First-principles data

Formula & Symmetry & System & Method & Result \\
\hline
orthorhombic BeSiN2 & Pna21 & - & r2SCAN meta-GGA & maximum distance from Be to its first-shell neighbors 1.780 Å \\
monoclinic BeBrCl₃Cu₂ & Cm, no. 8 & -0.8% (010) biaxial strain & HSE06 hybrid DFT & maximum distance from Be to its first-shell neighbors 2.202 Å; perpendicular strain ε_⊥ along the (010) normal 0.777 % \\
orthorhombic Be₄SeTe₃ & Amm2, no. 38 & +3% (010) biaxial strain & HSE06 hybrid DFT & maximum distance from Be to its first-shell neighbors 2.524 Å; perpendicular strain ε_⊥ along the (010) normal -2.530 % \\
orthorhombic Be₂C₃ & Pnnm, no. 58 & under uniaxial strain of +2.4% in the [010] direction & r2SCAN meta-GGA & maximum distance from Be to its first-shell neighbors 2.375 Å; average transverse strain -0.473 % \\